[r2SCAN+U] NiCr2TiO6 in R3: mean on-site interatomic force constant (IFC) for Ni = 199 N/m, mean on-site interatomic force constant (IFC) for Cr = 349 N/m, mean on-site interatomic force constant (IFC) for Ti = 347 N/m, mean on-site interatomic force constant (IFC) for O = 229 N/m
[r2SCAN+rVV10] Ba4Br6O in P63mc, No. 186: mean on-site interatomic force constant (IFC) for Ba = 78 N/m, mean on-site interatomic force constant (IFC) for O = 91 N/m, mean on-site interatomic force constant (IFC) for Br = 42 N/m
[r²SCAN] zircon-type ScPO4 in I41/amd: mean on-site interatomic force constant (IFC) for Sc = 236 N/m, mean on-site interatomic force constant (IFC) for P = 1010 N/m, mean on-site interatomic force constant (IFC) for O = 355 N/m
[r2SCAN+U+rVV10] iron tin fluoride FeSn2F6 in P-1, No. 2: mean on-site interatomic force constant (IFC) for Fe = 164 N/m, mean on-site interatomic force constant (IFC) for Sn = 118 N/m, mean on-site interatomic force constant (IFC) for F = 75 N/m
[r²SCAN] orthorhombic Gd2O5Ti: mean on-site interatomic force constant (IFC) for Gd = 208 N/m, mean on-site interatomic force constant (IFC) for Ti = 377 N/m, mean on-site interatomic force constant (IFC) for O = 178 N/m
[r²SCAN] calcium indium oxide Ca6InO8 in Fm-3m, No. 225: mean on-site interatomic force constant (IFC) for Ca = 128 N/m, mean on-site interatomic force constant (IFC) for In = 237 N/m, mean on-site interatomic force constant (IFC) for O = 121 N/m
[r²SCAN] CaCu(AsO4)(OH) in P212121: mean on-site interatomic force constant (IFC) for Ca = 106 N/m, mean on-site interatomic force constant (IFC) for Cu = 231 N/m, mean on-site interatomic force constant (IFC) for H = 240 N/m, mean on-site interatomic force constant (IFC) for As = 763 N/m, mean on-site interatomic force constant (IFC) for O = 276 N/m
[r²SCAN] Ge3Mg2O8 in C2/m, No. 12: mean on-site interatomic force constant (IFC) for Mg = 162 N/m, mean on-site interatomic force constant (IFC) for Ge = 463 N/m, mean on-site interatomic force constant (IFC) for O = 266 N/m
[r²SCAN] strontium silver oxide Sr5Ag2O8 in I4/mmm, No. 139: mean on-site interatomic force constant (IFC) for Ag = 379 N/m, mean on-site interatomic force constant (IFC) for Sr = 114 N/m, mean on-site interatomic force constant (IFC) for O = 139 N/m
[r2SCAN+rVV10] BrH2Y in P-3m1, No. 164: mean on-site interatomic force constant (IFC) for Y = 182 N/m, mean on-site interatomic force constant (IFC) for H = 63 N/m, mean on-site interatomic force constant (IFC) for Br = 81 N/m
[r²SCAN] Y-Pt-Al compound Y6Pt13Al4 in Im-3m, No. 229: mean on-site interatomic force constant (IFC) for Y = 107 N/m, mean on-site interatomic force constant (IFC) for Pt = 159 N/m, mean on-site interatomic force constant (IFC) for Al = 140 N/m
[r²SCAN] matlockite (ClFPb) in P4/nmm, No. 129: mean on-site interatomic force constant (IFC) for Pb = 70 N/m, mean on-site interatomic force constant (IFC) for Cl = 41 N/m, mean on-site interatomic force constant (IFC) for F = 54 N/m
[r²SCAN] sodium copper oxide NaCuO in I4/mmm, No. 139: mean on-site interatomic force constant (IFC) for Na = 60 N/m, mean on-site interatomic force constant (IFC) for Cu = 194 N/m, mean on-site interatomic force constant (IFC) for O = 207 N/m
[r²SCAN] barium molybdenum oxide Ba3Mo2O9 in R-3c, No. 167: mean on-site interatomic force constant (IFC) for Ba = 84 N/m, mean on-site interatomic force constant (IFC) for Mo = 696 N/m, mean on-site interatomic force constant (IFC) for O = 205 N/m
[r²SCAN] GeO6Te2 in P21/c, No. 14: mean on-site interatomic force constant (IFC) for Ge = 427 N/m, mean on-site interatomic force constant (IFC) for Te = 472 N/m, mean on-site interatomic force constant (IFC) for O = 249 N/m
[r2SCAN+U] neodymium cobalt platinum oxide Nd2CoPtO6 in P21/c, No. 14: mean on-site interatomic force constant (IFC) for Nd = 203 N/m, mean on-site interatomic force constant (IFC) for Co = 181 N/m, mean on-site interatomic force constant (IFC) for Pt = 642 N/m, mean on-site interatomic force constant (IFC) for O = 183 N/m
[r2SCAN+rVV10] lanthanum zinc selenide La2ZnSe4 in Fd-3m, No. 227: mean on-site interatomic force constant (IFC) for La = 119 N/m, mean on-site interatomic force constant (IFC) for Zn = 58 N/m, mean on-site interatomic force constant (IFC) for Se = 78 N/m
[r2SCAN+U] CoBO3 in R-3c: mean on-site interatomic force constant (IFC) for Co = 473 N/m, mean on-site interatomic force constant (IFC) for B = 611 N/m, mean on-site interatomic force constant (IFC) for O = 410 N/m
[r2SCAN+rVV10] SiTe4V4 in Pbam, No. 55: mean on-site interatomic force constant (IFC) for V = 193 N/m, mean on-site interatomic force constant (IFC) for Si = 320 N/m, mean on-site interatomic force constant (IFC) for Te = 104 N/m
[r²SCAN] silver tin fluoride AgSnF6 in P-1, No. 2: mean on-site interatomic force constant (IFC) for Ag = 204 N/m, mean on-site interatomic force constant (IFC) for Sn = 535 N/m, mean on-site interatomic force constant (IFC) for F = 127 N/m
[r²SCAN] CsF2 in I4/mmm: mean on-site interatomic force constant (IFC) for Cs = 36 N/m, mean on-site interatomic force constant (IFC) for F = 46 N/m
[r2SCAN+rVV10] barium yttrium telluride BaY2Te4 in Pnma, No. 62: mean on-site interatomic force constant (IFC) for Ba = 54 N/m, mean on-site interatomic force constant (IFC) for Y = 99 N/m, mean on-site interatomic force constant (IFC) for Te = 79 N/m
[r2SCAN+rVV10] Ba3SeTe2 in P-3m1, No. 164: mean on-site interatomic force constant (IFC) for Ba = 62 N/m, mean on-site interatomic force constant (IFC) for Te = 58 N/m, mean on-site interatomic force constant (IFC) for Se = 51 N/m
[r2SCAN+rVV10] barium strontium zinc phosphide BaSrZnP2 in Cmc21, No. 36: mean on-site interatomic force constant (IFC) for Ba = 70 N/m, mean on-site interatomic force constant (IFC) for Sr = 100 N/m, mean on-site interatomic force constant (IFC) for Zn = 66 N/m, mean on-site interatomic force constant (IFC) for P = 99 N/m
[r2SCAN+U] strontium manganese hafnium oxide Sr2MnHfO6 in I4/m, No. 87: mean on-site interatomic force constant (IFC) for Sr = 101 N/m, mean on-site interatomic force constant (IFC) for Mn = 453 N/m, mean on-site interatomic force constant (IFC) for Hf = 400 N/m, mean on-site interatomic force constant (IFC) for O = 196 N/m
[r²SCAN] barium zinc platinum oxide Ba3ZnPtO6 in R-3c, No. 167: mean on-site interatomic force constant (IFC) for Ba = 114 N/m, mean on-site interatomic force constant (IFC) for Zn = 93 N/m, mean on-site interatomic force constant (IFC) for Pt = 652 N/m, mean on-site interatomic force constant (IFC) for O = 151 N/m
[r²SCAN] AgZnPO4 in P21/c: mean on-site interatomic force constant (IFC) for Ag = 60 N/m, mean on-site interatomic force constant (IFC) for Zn = 188 N/m, mean on-site interatomic force constant (IFC) for P = 976 N/m, mean on-site interatomic force constant (IFC) for O = 337 N/m
[r²SCAN] RbCr3S3 in P63/m: mean on-site interatomic force constant (IFC) for Rb = 23 N/m, mean on-site interatomic force constant (IFC) for Cr = 151 N/m, mean on-site interatomic force constant (IFC) for S = 122 N/m
[r²SCAN] La2OS2 in P21/c: mean on-site interatomic force constant (IFC) for La = 146 N/m, mean on-site interatomic force constant (IFC) for O = 114 N/m, mean on-site interatomic force constant (IFC) for S = 87 N/m
[r²SCAN] GeLiNdO4 in Pbcn, No. 60: mean on-site interatomic force constant (IFC) for Li = 71 N/m, mean on-site interatomic force constant (IFC) for Nd = 229 N/m, mean on-site interatomic force constant (IFC) for Ge = 558 N/m, mean on-site interatomic force constant (IFC) for O = 225 N/m
[r²SCAN] O14P4Sn3 in P21/c, No. 14: mean on-site interatomic force constant (IFC) for Sn = 244 N/m, mean on-site interatomic force constant (IFC) for P = 993 N/m, mean on-site interatomic force constant (IFC) for O = 352 N/m
[r²SCAN] lithium tantalum oxide LiTa3O8 in C2/c, No. 15: mean on-site interatomic force constant (IFC) for Li = 33 N/m, mean on-site interatomic force constant (IFC) for Ta = 526 N/m, mean on-site interatomic force constant (IFC) for O = 244 N/m